Simulation summary

BaPd2As2 (space group P4/mmm); DFT-r2SCAN; density of states within about 0.2 eV of the Fermi energy: 0.323 states/eV per atom; directionally averaged bare plasma frequency: 4.237 eV; ħω_p,ab: 4.680 eV; unscreened plasma frequency along c: 3.171 eV; direction-averaged ρλ: 22.30 10⁻¹⁶ Ω m²; ρ0λ within the basal plane: 19.00 10⁻¹⁶ Ω m²
Au2As (space group Immm, no. 71); HSEsol; density of states within about 0.2 eV of the Fermi energy: 0.270 states/eV per atom; ⟨vF⟩: 9.787 10⁵ m/s